Task: estimate the PET-OMAD-S (machine-learned potential) result for Ba2SrAl3Ge3H3 [R3, no. 146].
Answer: bulk modulus 48 GPa

Task: estimate the PBEsol result for Ge5C [I-4m2, no. 119].
Answer: bulk modulus 87 GPa

Q: What does PET-OMat-S (machine-learned potential) give for MoVC [P3m1, no. 156] (on the lattice of TaVC)?
A: The bulk modulus is 172 GPa.

Task: estimate the PBEsol result for ZrTa3C4 [Pm-3m].
Answer: bulk modulus 317 GPa